Crystal; Space group; Case; Functional; Remark; Result
A15 AlV₃; -; +0.75% axial strain in the [110] direction; HSE06; doubtful; "E_strain -5.565 meV atom⁻¹; σ (uniaxial, tension positive) 0.914 GPa"
AlGa₂P₂As; P3m1; (0001)-plane biaxial strain: +1.2%; GFN1-xTB (tight binding); -; "E_strain 2.698 meV atom⁻¹; mean biaxial stress (tension positive) 1.620 GPa"
GeSi₇; P-4m2; (001)-plane biaxial strain: +1.5%; LDA; -; "E_strain 4.601 meV atom⁻¹; mean biaxial stress (tension positive) 2.422 GPa"
Zn₃AgKO₄; Cm; (010)-plane biaxial strain: +2.4%; PBEsol; -; "E_strain 6.951 meV atom⁻¹; mean biaxial stress (tension positive) 3.360 GPa"
Ag2GeS3; Cc; -1% biaxial strain in the (010) plane; r²SCAN; -; "E_strain 1.052 meV atom⁻¹; mean biaxial stress (tension positive) -0.763 GPa"
Ce₂N₂Se; P-3m1; (0001)-plane biaxial strain: -2%; r2SCAN+rVV10+SOC; -; "E_strain 11.29 meV atom⁻¹; mean biaxial stress (tension positive) -5.106 GPa"
Sc₄Ba₃O₉; R-3; (11-20)-plane biaxial strain: +1.5%; r²SCAN; -; "E_strain 5.533 meV atom⁻¹; mean biaxial stress (tension positive) 4.001 GPa"
CsCl-type cobalt monosilicide; -; +0.5% axial strain in the [001] direction; PET-OMat-S (machine-learned potential); -; "E_strain 0.037 meV atom⁻¹; σ (uniaxial, tension positive) 0.154 GPa"
InVO₄ (indium orthovanadate); Cmcm; -0.8% axial strain in the [100] direction; PBEsol; -; "E_strain 0.383 meV atom⁻¹; σ (uniaxial, tension positive) -1.125 GPa"
CdMgS₂; P-4m2; biaxially strained by -3.6% in the (001) plane, cell otherwise fixed; PBEsol+D3(BJ); -; "E_strain 27.16 meV atom⁻¹; mean biaxial stress (tension positive) -5.625 GPa"
TiHfN₂O; I4mm; biaxially strained by +1.6% in the (110) plane, cell otherwise fixed; r²SCAN; -; "E_strain 10.42 meV atom⁻¹; mean biaxial stress (tension positive) 6.445 GPa"
In₂ScN₃; P-3m1; (0001)-plane biaxial strain: -1.5%; r²SCAN; -; "E_strain 8.280 meV atom⁻¹; mean biaxial stress (tension positive) -7.000 GPa"
zincblende cadmium(II) selenide; -; under uniaxial strain of +3% in the [111] direction, other dimensions fixed; PBEsol; -; "E_strain 6.285 meV atom⁻¹; σ (uniaxial, tension positive) 2.385 GPa"
SrCu2O2; I41/amd; -1% uniaxial strain along [001]; r²SCAN; -; "E_strain 0.637 meV atom⁻¹; σ (uniaxial, tension positive) -1.404 GPa"
delafossite CuYO₂; R-3m; (11-20)-plane biaxial strain: +1%; r2SCAN+SOC; -; "E_strain 2.504 meV atom⁻¹; mean biaxial stress (tension positive) 2.601 GPa"
GeO₂ (germanium(IV) oxide); Ima2; under uniaxial strain of +2% in the [100] direction, other dimensions fixed; PET-OMat-S (machine-learned potential); -; "E_strain 2.484 meV atom⁻¹; σ (uniaxial, tension positive) 2.048 GPa"
stannite-type SnHgCu₂Te₄; -; (001)-plane biaxial strain: +2.25%; r2SCAN+D3(BJ)-ATM; -; "E_strain 4.957 meV atom⁻¹; mean biaxial stress (tension positive) 1.155 GPa"
chalcopyrite AgTlSe2; I-42d; -2.25% biaxial strain in the (100) plane, other dimensions held; HSE06; -; "E_strain 9.339 meV atom⁻¹; mean biaxial stress (tension positive) -2.394 GPa"
Ga5N2As2Sb; R3m; +2% biaxial strain in the (0001) plane, other dimensions held; HSE12s; -; "E_strain 8.965 meV atom⁻¹; mean biaxial stress (tension positive) 3.612 GPa"
Ba₂H₃Br; P-3m1; applied [11-20]–[1-100] shear of +4.5%; r²SCAN; -; "E_strain 2.907 meV atom⁻¹; tangential stress 0.946 GPa"
BN (boron nitride); F-43m; (111)-plane biaxial strain: -0.5%; PBEsol; -; "E_strain 1.026 meV atom⁻¹; mean biaxial stress (tension positive) -5.436 GPa"
Ge7Si; Cm; +6.75% shear strain between [100] and [010]; PBEsol; -; "E_strain 13.11 meV atom⁻¹; tangential stress 2.760 GPa"
Sn3S5Se; P31m; +0.75% biaxial strain in the (0001) plane; PET-OMAD-S+D3(BJ) (machine-learned potential); -; "E_strain 1.002 meV atom⁻¹; mean biaxial stress (tension positive) 0.981 GPa"
Hg₂LiBSe₄; I-4; (001)-plane biaxial strain: -1.5%; PBEsol; -; "E_strain 2.171 meV atom⁻¹; mean biaxial stress (tension positive) -1.051 GPa"
Si2CGe; Pmm2; -0.75% uniaxial strain along [010]; HSE06; -; "E_strain 0.581 meV atom⁻¹; σ (uniaxial, tension positive) -1.685 GPa"
Ca₄AsP₁₁; P1; (100)-plane biaxial strain: -1%; MACE-MPA-0 (machine-learned potential); -; "E_strain 0.875 meV atom⁻¹; mean biaxial stress (tension positive) -0.621 GPa"
Li₃NbO₄ (trilithium niobate); I4/mmm; (110)-plane biaxial strain: +1.5%; PBEsol; -; "E_strain 2.813 meV atom⁻¹; mean biaxial stress (tension positive) 3.323 GPa"
CaTe (calcium monotelluride); P6₃/mmc; +0.5% axial strain in the [1-100] direction; LDA; -; "E_strain 0.128 meV atom⁻¹; σ (uniaxial, tension positive) 0.281 GPa"
SrMg2N2; P-3m1; -0.75% uniaxial strain along [1-100]; PET-OMat-S (machine-learned potential); -; "E_strain 0.445 meV atom⁻¹; σ (uniaxial, tension positive) -1.280 GPa"
Sr₄Te₃; R-3m; +1% axial strain in the [11-20] direction; HSE06; -; "E_strain 0.419 meV atom⁻¹; σ (uniaxial, tension positive) 0.346 GPa"
Lu₄Ba₃O₉; R32; (0001)-plane biaxial strain: -1%; PBEsol; -; "E_strain 2.573 meV atom⁻¹; mean biaxial stress (tension positive) -2.676 GPa"
GaBP₂; R3m; (0001)-plane biaxial strain: +1%; PBEsol; -; "E_strain 2.319 meV atom⁻¹; mean biaxial stress (tension positive) 2.373 GPa"